Calculations on orthorhombic cobaltous chromate in No. 63 with r2SCAN+rVV10 yield a crystal density of 4.26 g/cm³, an energy above the convex hull of competing phases of 36 meV atom⁻¹ and a cohesive energy of the solid of 5.04 eV per atom. Experimentally, CoCrO4 (phase not stated) has a density of 4 g/cm³ (298 K).
Calculations on LuAgSe2 in P212121 with r2SCAN meta-GGA yield an optical dielectric constant calculated with r2SCAN of 7.89.
With r2SCAN+rVV10, we obtain for orthorhombic NaLiSe in No. 62 a heat of formation of -1.36 eV per atom.
Calculations on orthorhombic LiBaSrAlO4 in No. 36 with DFT (PBE) yield a total magnetic moment per atom of 0.00 μB per atom.
Calculations on trigonal Ca8YFe in No. 164 with r2SCAN meta-GGA yield a crystal density of 1.98 g/cm³, an energy above the convex hull of competing phases of 15 meV atom⁻¹ and a cohesive energy of the solid of 2.53 eV per atom.
Calculations on hexagonal Lu5Ge3 in No. 193 with r2SCAN meta-GGA yield a mean atomic volume of 22.8 Å^3/atom.
Calculations on L12 ScAl3 in Pm-3m with r2SCAN meta-GGA yield a crystal density of 3.06 g/cm³, an energy above the convex hull of competing phases of -83 meV atom⁻¹, a cohesive energy of the solid of 4.18 eV per atom and a D(E_F) of 0.30 per eV per atom. When it is measured, the density is 3.032 g/cm³ (X-ray density).
With r2SCANh, we obtain for orthorhombic Ca2TiO4 in No. 62 a calculated band-gap energy of 5.62 eV.
Calculations on tetragonal KMn2S2 in No. 139 with DFT (PBE) yield a crystal density of 3.56 g/cm³, an energy above the convex hull of competing phases of 84 meV atom⁻¹, a cohesive energy of the solid of 3.73 eV per atom and a D(E_F) of 0.12 per eV per atom.
Calculations on monoclinic MgB4O6(OH)2 in No. 3 with HSE06+D3 yield a calculated smallest valence-to-conduction band separation at the same k-point of 8.12 eV, a crystal density of 2.88 g/cm³ and an energy above the convex hull of competing phases of 75 meV atom⁻¹.
Calculations on orthorhombic K2NaAlAs2 in No. 72 with HSE06 hybrid DFT yield a calculated smallest valence-to-conduction band separation at the same k-point of 2.09 eV.
With DFT (PBE), we obtain for tetragonal Np3Zr3Ru4Bi2 in No. 123 a total magnetic moment per atom of 1.05 μB per atom.
Calculations on MnCoRuP in P4/nmm with r2SCAN meta-GGA yield a total magnetic moment per atom of 1.25 μB per atom.
With r2SCAN+U, we obtain for NaMnCl3 in I-4 a crystal density of 2.19 g/cm³. In experiments on NaMnCl3 (ilmenite type, R-3), the density is 2.62 g/cm³ (293 K, immersion in toluene).
With DFT (PBE), we obtain for hexagonal zinc monoselenide a total magnetic moment per atom of 0.00 μB per atom.
Calculations on tetragonal CsIF4 in No. 140 with DFT (PBE) yield a total magnetic moment per atom of 0.00 μB per atom.
With r2SCAN+rVV10, we obtain for trigonal Pd2ThO6 in No. 162 a heat of formation of -1.70 eV per atom.
Calculations on NaBeAs in P4/nmm with HSE06 hybrid DFT yield a calculated smallest valence-to-conduction band separation at the same k-point of 2.03 eV.
Calculations on LaSbS in P4/nmm with r2SCAN meta-GGA yield a mean atomic volume of 26.6 Å^3/atom.
Calculations on triclinic vanadium antimonate in No. 1 with r2SCAN+rVV10 yield a max. atomic moment of 1.50 μB, a net magnetization of 0.00 T and an E(lowest non-FM order) − E(FM) of -9 meV per magnetic atom.
With HSE06 hybrid DFT, we obtain for tetragonal LiAlSiO4 in No. 82 a heat of formation of -2.86 eV per atom. In the lab, LiAlSiO4 (eucryptite) shows a formation enthalpy of -3.141 eV/atom (298 K).
With r2SCAN meta-GGA, we obtain for Ni3S2 in R32 a crystal density of 6.07 g/cm³, an energy above the convex hull of competing phases of -47 meV atom⁻¹, a cohesive energy of the solid of 4.41 eV per atom and a D(E_F) of 0.40 per eV per atom. As measured, Ni3S2 (R32) has a density of 5.82 g/cm³ (heazlewoodite, measured specific gravity, natural mineral) and a cohesive energy of 4.3 eV per atom.
Calculations on rhombohedral CaReF6 in No. 148 with r2SCAN meta-GGA yield a max. atomic moment of 1.49 μB, a net magnetization of 0.00 T and an E(lowest non-FM order) − E(FM) of -1 meV per magnetic atom.
With r2SCAN+rVV10, we obtain for orthorhombic KNbTeO6 in No. 74 a calculated band-gap energy of 3.12 eV.
With r2SCAN meta-GGA, we obtain for tetragonal MoPt5Si in No. 123 a calculated band-gap energy of 0.00 eV.
Calculations on tetragonal CaAu2Be2 in No. 139 with r2SCAN meta-GGA yield a crystal density of 8.87 g/cm³, an energy above the convex hull of competing phases of 131 meV atom⁻¹, a cohesive energy of the solid of 3.64 eV per atom and a D(E_F) of 0.37 per eV per atom.
With HSEsol, we obtain for orthorhombic PbSc2S4 in No. 62 a total magnetic moment per atom of 0.00 μB per atom.
With r2SCAN meta-GGA, we obtain for hexagonal BaRh3PbBi in No. 187 a mean atomic volume of 22.4 Å^3/atom.
Calculations on La2O2(TeO3) in Cc with DFT (PBE) yield a crystal density of 5.98 g/cm³, an energy above the convex hull of competing phases of 31 meV atom⁻¹ and a cohesive energy of the solid of 5.88 eV per atom.
Calculations on orthorhombic Na2Li3AuS3 in No. 39 with r2SCAN meta-GGA yield a crystal density of 3.47 g/cm³, an energy above the convex hull of competing phases of 58 meV atom⁻¹ and a cohesive energy of the solid of 3.31 eV per atom.
With r2SCAN+rVV10, we obtain for rhombohedral Rb2NaAu3Bi2 in No. 166 a heat of formation of -0.36 eV per atom.
Calculations on tetragonal YVGe in No. 129 with r2SCAN meta-GGA yield a max. atomic moment of 0.21 μB, a net magnetization of 0.13 T, a modulus of the electron spin polarization P(E_F) of 39 % and an E(lowest non-FM order) − E(FM) of 5 meV per magnetic atom.